DFT results

Compound & Case & Method & Remark & Result \\
\hline
breakup of surface-bound Ru(CH$_2$CHCHCH$_2$)(CO)$_3$ into adsorbed Ru(CH$_2$CHCHCH$_2$)(CO)$_2$ and CO fragments on the (0001) face of ruthenium already carrying 1.9 CH$_2$CHCHCH$_2$ per square nanometer & lateral cell area: 1.59 nm² & optB88-vdW//rev-vdW-DF2 & the same calculation in rev-vdW-DF2 missed its lab check on clean surfaces' barriers; a ligand is bound by another atom than usual & activation barrier from the adsorbed reactant 0.33 eV \\
CH$_3$OH* dissociation to CH$_3$* + OH* on Rh(211) with 1.7 acac/nm² preadsorbed & 1.78 nm² cell, acac: acetylacetonate & r2SCAN+rVV10//rev-vdW-DF2 & the same calculation in rev-vdW-DF2 missed its lab check on clean surfaces' barriers; the slab's lower magnetic state isn't used & activation barrier from the adsorbed reactant 1.68 eV; reverse activation barrier from the separately adsorbed products 2.47 eV; energy of the transition state relative to the gas-phase reactant 0.46 eV \\